DFT results

crystal; symmetry; case; method; remark; result; measured
Ba6Ca3Pb3Cu6Sn6Sb2S32; R3; temperature: 300; Boltzmann equation in PET-MAD, on a structure that the potential relaxed and DFT didn't; -; "Tr(κ_L)/3 at room temperature (BTE, ML interatomic potential) 0.34 W/(m K); lattice thermal conductivity along the most conductive direction at room temperature from the Boltzmann transport equation with a machine-learned potential 0.34 W/(m K); κ_L along the lowest-κ direction at room temperature (MLIP, BTE) 0.33 W/(m K); max/min LTC anisotropy at room temperature (MLIP-BTE) 1.03; average isotopically pure lattice thermal conductivity at room temperature (BTE, machine-learning potential) 0.34 W/(m K); average phonon broadening relative to mode frequency at room temperature from the BTE with a machine-learning force field 7.38 %"; -
LiIn₅S₈; F4̄3m; -; DFT-HSE06; -; average volume per atom 22 Å³ per atom; -
Li2PdPt; P-6m2; -; DFT-r2SCAN; -; average volume per atom 14 Å³ per atom; -
KBa₃Ti₂Nb₂O₁₂; P4̄m2; -; DFT-r2SCAN; -; average volume per atom 13 Å³ per atom; -
Sc3ZrAu4; Im-3m; -; DFT-r2SCAN; -; magnetic moment per atom 0.0 Bohr magnetons per atom; -
CsTaI₆(114̄) surface; C2/c; -; r2SCAN+rVV10; -; surface energy γ 0.2 J/m2; -
ZrTe3; Cmcm; (061) surface; r2SCAN+D4; -; surface energy γ 0.2 J/m2; -
GeSi₂O₆; P4₃2₁2; -; DFT-r2SCAN; without LO-TO splitting; highest phonon wavenumber at q = 0 (without LO–TO splitting) 1203 cm^-1; -
Cs₂Zn₂(SO₄)₃; P2₁3; -; DFT-HSE06; without LO-TO splitting; highest phonon wavenumber at q = 0 (without LO–TO splitting) 1234 cm^-1; -
Cs₂Rb₂TiO₄(001) surface; P1̄; -; DFT-r2SCAN; -; surface energy γ 0.3 J/m2; -
Cu3Ga3Al; P-3m1; -; DFT-PBEsol; -; average volume per atom 15 Å³ per atom; -
Gd₂Si₃O₉; P6₃/mcm; -; DFT-r2SCAN; -; magnetic moment per atom 0.0 Bohr magnetons per atom; -
Cs3AlBi2; Pbca; (100) surface; r2SCAN+rVV10; -; surface energy γ 0.2 J/m2; -
AlSb; -; temperature: 300; r2SCAN+rVV10; -; "phonon thermal conductivity κ_ph in the direction where it is highest, from the Boltzmann equation with r2SCAN at room temperature 56.14 W/(m K); Tr(κ_L)/3 of the isotopically pure material at room temperature (BTE, r2SCAN functional) 58.54 W/(m K); four-phonon (4ph) share of scattering among the phonons responsible for heat transport at room temperature from the Peierls–Boltzmann equation in r2SCAN 21.3 %; MFP below which phonons contribute 50% of κ_lat at room temperature (r²SCAN, BTE) 321.6 nm; aa component of the lattice thermal conductivity tensor at room temperature (BTE with r2SCAN force constants) 56.14 W/(m K); lattice thermal conductivity along the b axis at room temperature (BTE, r2SCAN) 56.14 W/(m K)"; thermal conductivity = 60 W/(m K) (298 K, undoped)
VRu2Rh8Ir; Pmm2; -; r2SCAN, from the optical spectrum; -; Drude plasma energy ħω_p 4.50 eV; -
K₄In₄Ge₁₂Si₇; P4̄3n; temperature: 300, mass of: K, mass: 23.0; Boltzmann equation in PET-MAD, on a structure that the potential relaxed and DFT didn't, with K's mass set to 23; -; "mean phonon thermal conductivity at room temperature from ML-potential Boltzmann transport with mass substitution on one element 1.61 W/(m K); lattice thermal conductivity along the most conductive direction at room temperature from the Boltzmann transport equation (machine-learned potential, atomic mass of one element changed) 1.61 W/(m K); phonon thermal conductivity κ_ph in the lowest-κ direction at room temperature, from the Boltzmann equation with an ML potential and a modified mass for one element 1.61 W/(m K); κ_L,max/κ_L,min at room temperature with the mass of one element altered (MLIP, BTE) 1.00; average κ_L at room temperature without isotope scattering (MLIP, BTE, one element's mass altered) 1.62 W/(m K); average phonon linewidth-to-frequency ratio at room temperature from the Boltzmann transport equation using a machine-learned potential with the mass of one element altered 3.77 %"; -
MgSc₃CrZr₃N₈; R3̄m; -; DFT-r2SCAN; -; "lowest Drude plasma frequency in any crystal direction 4.37 eV; largest principal plasma frequency 4.42 eV; intraband plasma frequency for a-axis polarisation 4.37 eV; ω_p,b 4.37 eV; c-axis plasma frequency 4.42 eV; Fermi velocity (RMS average) 7.42 10⁵ m/s"; -
HoGeF₇; P2₁/c; -; r2SCAN0; 4f moments left out; magnetic moment per atom 0.0 Bohr magnetons per atom; -
Tl₄SrPbTi₂S₈; P2; -; DFT-HSE06; -; theoretical electronic band gap 2.4 eV; -
ordered In₀.₅Al₀.₅Sb; R3m; temperature: 300; r2SCAN+rVV10; -; r2SCAN BTE lattice thermal conductivity along c at room temperature 13.26 W/(m K); -
La₄BiPdSe₃; R3m; -; r2SCAN+rVV10; -; heat of formation -1.7 eV per atom; -
MgAu2HfS4; C2/c; -; HSEsol; -; magnetic moment per atom 0.0 Bohr magnetons per atom; -
ordered Na₀.₂₅Li₂.₇₅P; Pm3̄m; -; r2SCAN+rVV10; -; magnetic moment per atom 0.0 Bohr magnetons per atom; -
Li3SrNiBi5; P21/m; -; r2SCAN+rVV10; -; magnetic moment per atom 0.0 Bohr magnetons per atom; -